Simulation summary

- CsCl-type MgRh (Pm-3m), (110) surface, 6.6 Å film: MACE-MPA-0 (machine-learned potential) surface energy 1.5 J/m²
- MgCuAl2 (Cmcm), (001) surface, 14.1 Å film: PET-MAD-S 1.6 (machine-learned potential) surface energy 1.6 J/m²